Simulation summary

DFT-PBEsol run on rhombohedral NiAg2O2 (space group R-3m, No. 166) finished: min. optical phonon freq. at Γ (imag. as negative) = -37.51 cm^-1
MACE-MPA-0 (machine-learned potential) run on HfNbSi2C4 (space group P3m1), -2.25% biaxial strain in the (0001) plane, other dimensions held finished: min. optical phonon freq. at Γ (imag. as negative) = 23.30 cm^-1
DFT-PBEsol run on In4GaAsSb4 (space group R3m), at 1.5 GPa finished: min. optical phonon freq. at Γ (imag. as negative) = 24.83 cm^-1
DFT-r2SCAN run on trigonal Ge2BO3Br (space group P321, No. 150) finished: min. optical phonon freq. at Γ (imag. as negative) = 68.96 cm^-1, mean κ_lat (T = 300 K) = 1.234 W/(m·K), lattice thermal conductivity perpendicular to the c axis at 300 K = 1.407 W/(m·K), κ_ph ∥ c at 300 K = 0.888 W/(m·K), isotropic average of the lattice thermal conductivity tensor at 300 K in the absence of isotopic disorder = 1.276 W/(m·K)
DFT-PBEsol run on tetragonal Cu2AgAu3 (space group P4/mmm, No. 123) finished: min. optical phonon freq. at Γ (imag. as negative) = 54.01 cm^-1, ρ_ab (phonon-limited, 300 K) = 2.775 μΩ cm, e-ph resistivity at 300 K (I ∥ c) = 3.349 μΩ cm, dimensionless electron–phonon coupling λ_el-ph = 0.177, electronic mean free path at T = 300 K = 31.95 nm
MACE-MPA-0 (machine-learned potential) run on tetragonal Al3NiMn2 (space group P4/mmm, No. 123) finished: min. optical phonon freq. at Γ (imag. as negative) = 126.0 cm^-1
DFT-PBEsol run on rhombohedral AlGa2InO6 (space group R-3, No. 148), under biaxial strain of +1.5% in the (0001) plane, other dimensions fixed finished: min. optical phonon freq. at Γ (imag. as negative) = 112.0 cm^-1, average ε_∞ = 4.193, directionally averaged long-wavelength refractive index = 2.048, Δn (n_e − n_o) = -0.189
HSE03 run on TiMoC2 (space group R3m) finished: min. optical phonon freq. at Γ (imag. as negative) = 228.5 cm^-1
DFT-r2SCAN run on D023 InPd3, +2% axial strain in the [001] direction finished: min. optical phonon freq. at Γ (imag. as negative) = 95.67 cm^-1
MACE-MPA-0 (machine-learned potential) run on tetragonal ScSbSe (space group P4/nmm, No. 129), under uniaxial strain of +4.5% in the [001] direction, other dimensions fixed finished: min. optical phonon freq. at Γ (imag. as negative) = 51.86 cm^-1
DFT-PBEsol run on monoclinic Al3BNP3 (space group Cm, No. 8), at 6 gigapascals finished: min. optical phonon freq. at Γ (imag. as negative) = 84.95 cm^-1
PET-OMat-S+D3(BJ) (machine-learned potential) run on orthorhombic SbF3 (antimony(III) fluoride) (space group Cmcm, No. 63) finished: min. optical phonon freq. at Γ (imag. as negative) = -136.8 cm^-1
MACE-MPA-0+D3(BJ) (machine-learned potential) run on Mg2In2S3Te2 (space group P-3m1) finished: min. optical phonon freq. at Γ (imag. as negative) = 22.71 cm^-1
DFT-PBEsol run on tetragonal Al2InBN4 (space group P-42m, No. 111) finished: min. optical phonon freq. at Γ (imag. as negative) = 206.2 cm^-1, mean κ_lat (T = 300 K) = 49.64 W/(m·K), lattice thermal conductivity perpendicular to the c axis at 300 K = 51.91 W/(m·K), κ_ph ∥ c at 300 K = 45.08 W/(m·K), isotropic average of the lattice thermal conductivity tensor at 300 K in the absence of isotopic disorder = 50.08 W/(m·K)
PET-OMat-S (machine-learned potential) run on Heusler GaMnCo2 (space group Fm-3m, No. 225), under uniaxial strain of +4.5% in the [111] direction, other dimensions fixed finished: min. optical phonon freq. at Γ (imag. as negative) = 188.0 cm^-1
DFT-PBEsol run on monoclinic Al2Cs2P2S (space group C2/m, No. 12), -1% isotropic strain within the (001) plane finished: min. optical phonon freq. at Γ (imag. as negative) = 50.29 cm^-1